- NaErS2 in R-3m, electrons: HSE06 peak thermoelectric power factor per relaxation time at 300 K 12 ×10¹⁰ W/(m K² s), peak thermoelectric power factor per relaxation time at 600 K 34 ×10¹⁰ W/(m K² s), peak thermoelectric power factor per relaxation time at 900 K 62 ×10¹⁰ W/(m K² s)